Simulation summary

Crystal & Space group & System & Functional & Remark & ΔE_f [eV] \\
\hline
Au8Pt4Ca & C2/m & neutral gold interstitial (Au_{i}), 26-site supercell, all Δμ = 0 relative to the elemental phases & HSE06 & doubtful: it includes the strain energy of another functional's geometry & 1.50 \\
KNa4I5 & Immm & neutral K-on-Na antisite (site 1 of 2), 30-atom cell, from the pure elements & vdW-DF-cx & doubtful: it includes the strain energy of another functional's geometry & -0.35 \\
Co2Sc5Te & Fmmm & neutral tellurium-on-cobalt antisite (Te_{Co}), 32-site supercell, all Δμ = 0 relative to the elemental phases & PBEsol & - & -1.03 \\
FeRu2HfC & P4/mmm & neutral ruthenium vacancy (V_{Ru}), 30-site supercell, all Δμ = 0 relative to the elemental phases & r2SCAN & doubtful: the cells may be in different spin or electronic states, so their differences needn't come from the stated change & 0.67 \\
Ga3InSe4Te2 & Cm & neutral tellurium vacancy (V_{Te}) (next to 1 Ga and 2 In), 30-site supercell, all Δμ = 0 relative to the elemental phases & PBEsol & - & 1.47 \\
Si2GeSn & P-3m1 & neutral silicon vacancy (V_{Si}) (next to 1 Ge and 3 Sn), 32-site supercell, all Δμ = 0 relative to the elemental phases & r2SCAN & - & 1.53 \\
Sc6Ag5Bi & Immm & neutral Sc vacancy (next to 7 Ag, 1 Bi and 6 Sc), 24-atom cell, from the pure elements & r2SCAN+SOC & doubtful: it includes the strain energy of another functional's geometry & 1.42 \\
SrCa2YSe4 & P2/m & neutral Sr-on-Ca antisite (site 2 of 2), 32-atom cell, from the pure elements & PET-OMat-S (machine-learned potential) & - & 0.16 \\
Bi2Ni3Se2 & I213 & neutral selenium vacancy (V_{Se}), 28-site supercell, all Δμ = 0 relative to the elemental phases & rMS-RPBEl & doubtful: it includes the strain energy of another functional's geometry & 1.89 \\
Ir2AuZn3 & Cmmm & neutral Au-on-Ir antisite, 24-atom cell, from the pure elements & r2SCAN+SOC & doubtful: it includes the strain energy of another functional's geometry & 0.24 \\
Ni5Co3 & P2/m & neutral nickel vacancy (V_{Ni}) (site 3 of 3), 32-atom host supercell, Ni-rich regime & HSE06 & doubtful: it includes the strain energy of another functional's geometry & 1.18 \\
Al5Ti2 & P-1 & neutral nitrogen interstitial defect (N_{i}), 28-atom host supercell, Al-rich regime & BEEF-vdW & doubtful: it includes the strain energy of another functional's geometry & -1.35 \\
LaGeI & P-3m1 & neutral germanium vacancy (V_{Ge}), 24-site supercell, all Δμ = 0 relative to the elemental phases & r2SCAN+D3(BJ) & doubtful & 0.56 \\
H2CuFe2As2O10 & P-1 & neutral copper interstitial (Cu_{i}), 34-site supercell, all Δμ = 0 relative to the elemental phases & PBEsol & not the ground state; doubtful & 0.55 \\
GaPd4Ba2Sb3 & P-4m2 & neutral gallium-on-antimony antisite (Ga_{Sb}) (4-fold site), 30-site supercell, all Δμ = 0 relative to the elemental phases & PET-MAD-S 1.6 (machine-learned potential) & - & 0.42 \\
Ga7InTeSe7 & P3m1 & neutral indium-on-gallium antisite (In_{Ga}) (site 4 of 7), 48-site supercell, all Δμ = 0 relative to the elemental phases & HSE06+D3(BJ) & doubtful: it includes the strain energy of another functional's geometry & -0.01 \\
Os2LaB2 & Fddd & neutral lanthanum-on-osmium antisite (La_{Os}), 30-site supercell, all Δμ = 0 relative to the elemental phases & SG4 & doubtful: it includes the strain energy of another functional's geometry & 1.43 \\
GaAl4BP6 & P1 & neutral P vacancy (site 4 of 6), 24-atom cell, from the pure elements & revTPSS & doubtful: it includes the strain energy of another functional's geometry & 3.30 \\
ZnCuCsSe2 & Cmme & neutral zinc vacancy (V_{Zn}), 30-site supercell, all Δμ = 0 relative to the elemental phases & PET-OMat-S (machine-learned potential) & - & 2.07 \\
Mo3Nb2Ta & Pmma & neutral tantalum-on-molybdenum antisite (Ta_{Mo}) (site 2 of 3), 24-site supercell, all Δμ = 0 relative to the elemental phases & HSE06 & doubtful: it includes the strain energy of another functional's geometry & 0.03 \\
IrBa & P63/mmc & neutral iridium vacancy (V_{Ir}), 32-atom host supercell, Ba-rich regime & HSE06 & doubtful: it includes the strain energy of another functional's geometry & 1.53 \\
Al5W2 & P4/mbm & neutral tungsten vacancy (V_{W}), 42-atom host supercell, W-rich regime & r2SCAN & - & 1.27 \\
TiZr2GeO8 & C222 & neutral zirconium-on-titanium antisite (Zr_{Ti}), 48-site supercell, all Δμ = 0 relative to the elemental phases & r2SCAN & - & -1.02 \\
CoNbTe2 & P3m1 & neutral cobalt vacancy (V_{Co}), 36-site supercell, all Δμ = 0 relative to the elemental phases & r2SCAN & doubtful: it includes the strain energy of another functional's geometry & 0.98 \\